When KTaO3 (Pm-3m) is measured, the electron mass is 0.69 m_e (perovskite). According to HSE06, KTaO3 in Pm-3m has an electron effective mass of 0.40 m_e.
At the r2SCAN level, K2Li2HfS4 in C2/m (on the lattice of K2Li2HfSe4) (remark: doubtful) shows an electron effective mass of 0.64 m_e.